First-principles data

compound	space group	theory	ΔH_mix relative to Ti6Ga2Se (Fm-3m) and Ti6In2Se (Fm-3m) [meV atom⁻¹]
Ti6InGaSe	F-43m	r2SCAN meta-GGA	5.903